Formula & Symmetry & Method & Result \\
\hline
RhIr$_5$B$_4$ & C2/m, monoclinic & DFT (r2SCAN) & avg. Bader charge (Rh) 0.04 e; avg. Bader charge (Ir) -0.25 e; avg. Bader charge (B) 0.30 e \\
BaPd2InGa & P4/nmm & DFT (r2SCAN) & avg. Bader charge (Ba) 1.27 e; avg. Bader charge (Pd) -0.84 e; avg. Bader charge (In) 0.22 e; avg. Bader charge (Ga) 0.20 e \\
C$_6$H$_{16}$Br$_6$N$_4$O$_4$Re & P-1, triclinic & r²SCAN+rVV10 & avg. Bader charge (N) -1.34 e; avg. Bader charge (H) 0.49 e; avg. Bader charge (Re) 1.50 e; avg. Bader charge (C) 0.67 e; avg. Bader charge (O) -1.25 e; avg. Bader charge (Br) -0.52 e \\
La$_2$Ni$_4$Ge$_3$As & P4mm, tetragonal & DFT (r2SCAN) & avg. Bader charge (La) 1.55 e; avg. Bader charge (Ni) -0.26 e; avg. Bader charge (Ge) -0.43 e; avg. Bader charge (As) -0.78 e \\
SrPdCu & P-6m2, hexagonal & DFT (r2SCAN) & avg. Bader charge (Sr) 1.39 e; avg. Bader charge (Pd) -1.00 e; avg. Bader charge (Cu) -0.39 e \\
YPt$_6$Sb & P4/mmm, tetragonal & DFT (r2SCAN) & avg. Bader charge (Y) 1.81 e; avg. Bader charge (Pt) -0.48 e; avg. Bader charge (Sb) 1.06 e \\
RbCo(SeO$_4$)$_2$ & P-1, triclinic & r²SCAN+U & avg. Bader charge (Rb) 0.91 e; avg. Bader charge (Co) 1.87 e; avg. Bader charge (Se) 2.98 e; avg. Bader charge (O) -1.09 e \\
FeNi2CuN & P4/mmm & DFT (r2SCAN) & avg. Bader charge (Fe) 0.79 e; avg. Bader charge (Ni) 0.32 e; avg. Bader charge (Cu) -0.08 e; avg. Bader charge (N) -1.34 e \\
CrCoGe & Pnma, orthorhombic & DFT (r2SCAN) & avg. Bader charge (Cr) 0.87 e; avg. Bader charge (Co) -0.37 e; avg. Bader charge (Ge) -0.50 e \\
Li$_3$MnBr$_6$ & P2$_1$/c, monoclinic & r²SCAN+U+rVV10 & avg. Bader charge (Li) 0.91 e; avg. Bader charge (Mn) 1.44 e; avg. Bader charge (Br) -0.69 e \\
Ba8PtN2 & C2/c & r²SCAN+rVV10 & avg. Bader charge (Ba) 0.71 e; avg. Bader charge (Pt) -1.73 e; avg. Bader charge (N) -1.86 e \\
C$_{12}$H$_{20}$Cl$_8$N$_2$Ni$_3$O$_2$ & P-1, triclinic & r²SCAN+rVV10 & avg. Bader charge (N) -1.36 e; avg. Bader charge (H) 0.24 e; avg. Bader charge (Ni) 1.15 e; avg. Bader charge (C) 0.16 e; avg. Bader charge (O) -1.19 e; avg. Bader charge (Cl) -0.65 e \\
Sc$_2$GaGe$_2$ & P4/mbm, tetragonal & DFT (r2SCAN) & avg. Bader charge (Sc) 1.49 e; avg. Bader charge (Ga) -0.35 e; avg. Bader charge (Ge) -1.31 e \\
K3Na2TcO6 & C2/m & DFT (r2SCAN) & avg. Bader charge (K) 0.82 e; avg. Bader charge (Na) 0.88 e; avg. Bader charge (Tc) 2.72 e; avg. Bader charge (O) -1.16 e \\
LaPt$_3$B & Imma, orthorhombic & DFT (r2SCAN) & avg. Bader charge (La) 1.74 e; avg. Bader charge (Pt) -0.66 e; avg. Bader charge (B) 0.24 e \\
Ti$_2$VCl$_6$ & C2/m, monoclinic & r²SCAN+U+rVV10 & avg. Bader charge (Ti) 1.54 e; avg. Bader charge (V) 1.44 e; avg. Bader charge (Cl) -0.75 e \\
ScFeGe$_3$ & Pbcm, orthorhombic & DFT (r2SCAN) & avg. Bader charge (Sc) 1.52 e; avg. Bader charge (Fe) 0.13 e; avg. Bader charge (Ge) -0.55 e \\
Ba$_5$SrCa$_2$ & Cmcm, orthorhombic & DFT (r2SCAN) & avg. Bader charge (Ba) 0.40 e; avg. Bader charge (Sr) -0.08 e; avg. Bader charge (Ca) -0.96 e \\
BaRh6Ge3Si & P-6m2 & DFT (r2SCAN) & avg. Bader charge (Ba) 1.18 e; avg. Bader charge (Rh) -0.44 e; avg. Bader charge (Ge) 0.20 e; avg. Bader charge (Si) 0.89 e \\
Sc$_2$Cu$_2$Zn & Immm, orthorhombic & DFT (r2SCAN) & avg. Bader charge (Sc) 1.50 e; avg. Bader charge (Cu) -1.14 e; avg. Bader charge (Zn) -0.71 e \\
HfTi$_3$P$_4$ & P3m1, trigonal & DFT (r2SCAN) & avg. Bader charge (Hf) 1.75 e; avg. Bader charge (Ti) 1.52 e; avg. Bader charge (P) -1.58 e \\
ZrCuGaGe & P4/nmm & DFT (r2SCAN) & avg. Bader charge (Zr) 1.47 e; avg. Bader charge (Cu) -0.23 e; avg. Bader charge (Ga) -0.41 e; avg. Bader charge (Ge) -0.83 e \\
Ca5Mg2Ga2 & Cmce & DFT (r2SCAN) & avg. Bader charge (Ca) 1.25 e; avg. Bader charge (Mg) -1.29 e; avg. Bader charge (Ga) -1.84 e \\
CaYCu$_2$Si$_4$ & Amm2, orthorhombic & DFT (r2SCAN) & avg. Bader charge (Ca) 1.37 e; avg. Bader charge (Y) 1.68 e; avg. Bader charge (Cu) -0.57 e; avg. Bader charge (Si) -0.48 e \\